Task: estimate the HSE06@PBE result for Zr2SnSiO8(100) surface in No. 119 (film thickness 6.8 Å).
Answer: calculated lowest direct band-gap energy E_dir 4.062 eV